Simulation summary

HISS run on substitutional nitrogen impurity (N_O) in an amorphous oxide of In and Zn in the atomic ratio 1:5, 4-fold O site, pre-defect Zn–O distances 1.94/1.96/1.96/2.03 Å (remark: a learned potential made the glass; not checked against measurements, and a related check on crystals missed; one site in one model) finished: E_CBM - E(+/−) = 1.24 eV, E(+/−) - E_VBM = 1.84 eV
r²SCAN run on Zn/Ge co-substituted wurtzite AlN with cation-site fractions of 8.33% Zn and 8.33% Ge, relaxed lattice parameters and positions (zero stress), one Al40Zn4Ge4N48 SQS, no configurational averaging (remark: the same calculation in r2SCAN+rVV10 missed its lab check) finished: kt² = 5.1 %
r2SCAN+rVV10 run on bare W(110), inhibitor layer of benzotriazole (bound by benzotriazole → C6H5N3*), 1.48 nm² cell, 0.7 molecules per nm² (remark: sensitive to the site) finished: mean C–W bond distance between adsorbate and surface = 2.43 Å, mean N–W bond distance between adsorbate and surface = 2.14 Å, average total Bader charge of the largest chemisorbed fragment of a molecule = -2.75 e, Δμ_z of the cell relative to the uninhibited surface, with z along the outward normal and positive meaning positive end outward = 0.50 e Å
r²SCAN run on non-crystalline In–Ga–Zn oxide with [In]:[Ga]:[Zn] = 1:3:6, O atom (bonded to 1 Ga and 3 Zn; 3.90 Å from the defect) at interstitial H (charge +1; as a hydroxyl; nearest metals Ga at 2.4 Å, In at 2.6 Å, In at 2.6 Å, Zn at 2.7 Å and Zn at 2.9 Å) (remark: not checked against measurements; a learned potential made the glass; without the cell's charged background, about 0.2 eV higher per unit of positive charge; with the core hole its sign may differ) finished: initial-state ΔBE(O 1s) vs. the O mean in the defect-free film = 0.43 eV, initial-state oxygen 1s core-electron binding energy minus that of the same atom without the defect = 0.06 eV
PBE0-D3(BJ)/SMD//B3LYP-D4 with 12 explicit outer waters run on acid–base equilibrium [Sn(OH)2(H2O)4]²⁺ ⇌ H⁺ + [Sn(OH)3(H2O)3]⁺ in aqueous medium (remark: the same calculation in ωB97M-V/SMD missed its lab check; the method's mean absolute error on like measurements is 2.2 log units; a structure keeps a stray imaginary mode) finished: dissociation constant (pKa, 25 °C) = -0.2
ωB97M(2)//PBE0-D3(BJ) run on gas-phase reaction SnH2(AsH3) → SnH2 + AsH3 (remark: not checked against measurements) finished: reaction enthalpy for bond cleavage at 298 K = 52.9 kJ mol⁻¹
HSE06 ΔSCF on r2SCAN+rVV10 geometries run on α-cristobalite SiO2(101) with 4.9 single silanols per nm², C atom (in C4H8O; bonded to H, O and C, and to O of the surface) of reacted butanal (turned into C4H9O2 (with OH from the slab, on Si)), coverage 0.61 per nm² (remark: not checked against measurements; other products may be lower) finished: core-level C 1s binding-energy shift (relative to C bonded to H, O and C in gaseous butanal) = -0.06 eV
rev-vdW-DF2 run on surface reaction CH2OH_ads → CHOH_ads + H_ads on single-crystal Rh(211) finished: length of the breaking C-H bond in the transition state = 1.50 Å, ν_imag of the transition state (magnitude, slab frozen) = 674 cm⁻¹, transition-state net Bader charge of the adsorbate = -0.07 e, ZPE difference between transition state and initial state = -0.15 eV
r2SCAN on r2SCAN+rVV10 geometries run on unsupported 4-cation-layer (101) slab cleaved from ferroelectric o-ZrO2 (Pca21), polar axis along c, 3 H2O adsorbed on each surface and 1 H⁺ transferred from the positive to the negative surface per 37 Å² cell (remark: not checked against measurements; sensitive to the arrangement of H) finished: vacuum level (VL) offset of the +P face with respect to the −P face = -0.36 eV
rev-vdW-DF2 run on the reaction Ru(acac)* + H* → Ru* + Hacac* on Ru(10-15), Hacac: acetylacetone (enol), acac: acetylacetonate (remark: this method missed its lab check; the saddle is only one stage's, and another may be higher; DFT didn't follow the whole path) finished: ΔE‡ from the separately adsorbed reactants = 1.72 eV
r2SCAN+rVV10 run on glassy SiO_x at x = 1.75 (Si40O70 structural model), reaction Si-O + H2O → Si-OH + H-O of one molecule with one Si-O bond, at one 1.64 Å bond picked for a low transition state and for a low product, with the attacked Si bonded to 3 O and 1 Si, and the leaving O to 2 Si at an angle of 139° to the bond (remark: not checked against measurements; the glass is a bond-switching model) finished: E(pre-reaction complex) − E(empty glass) − E(free molecule) = -0.43 eV
HSE run on O-site F dopant in a-InGaZnO4 (3 K/ps quench), parent site O, CN = 4: Ga (1.85 Å), Zn (2.03, 2.07, 2.09 Å) (remark: a learned potential made the glass; not checked against measurements; one site in one model) finished: incorporation energy of ½F2 into the O vacancy (initial charge 0, final charge +1, Fermi energy at the CBM, negative if exothermic) = -4.73 eV, incorporation energy of ½F2 into the O vacancy (initial charge +2, final charge +1, Fermi energy at the CBM, negative if exothermic) = -4.35 eV
ωB97M-V//ωB97X-D3(BJ) run on gas-phase dissociation IrCp(C2Me2)⁺ → IrCp + MeC≡CMe⁺, C2Me2: 2-butyne (remark: not checked against measurements) finished: ΔE of dissociation at 0 K = 6.27 eV
detailed balance with unit sticking on r2SCAN+rVV10//rev-vdW-DF2 run on Ir(111) with adsorbed cyclo-CH2CH2CH2CH2CH2CH2CH2CH2 (remark: the same calculation in rev-vdW-DF2 missed its lab check on binding energies) finished: log10 of the thermal desorption rate constant k_des in s⁻¹ at 200 °C = 5.2, log10 of the thermal desorption rate constant k_des in s⁻¹ at 300 °C = 7.2, log10 of the thermal desorption rate constant k_des in s⁻¹ at 400 °C = 8.6
r2SCAN+rVV10 run on C [P6_3/mmc], graphite-type, tensile axis ∥ [2-1-10], all other σ_ij = 0 finished: transverse strain ε_[0001] under an applied tensile strain of 25% = -1.6 %, transverse strain ε_[0001] under an applied tensile strain of 27.5% = -2.4 %, transverse strain ε_[0001] under an applied tensile strain of 30% = -3.2 %, transverse strain ε_[0001] under an applied tensile strain of 32.5% = -3.9 %, transverse strain ε_[0001] under an applied tensile strain of 35% = -4.2 %, transverse strain ε_[0001] under an applied tensile strain of 37.5% = -4.8 %
ωB97X-D3(BJ) run on the transition state of the gas-phase ligand exchange MoF6 + Si2H6 → MoHF5 + SiH3SiH2F, singlet path finished: abs(ν_imag) = 237 cm⁻¹, Mo–Si bond length (additional bond between the reactants) = 3.02 Å, bond order (Mayer) of the additional Mo···Si bonding interaction between the reactants = 0.24, Hirshfeld charge of the first reactant fragment = -0.09 e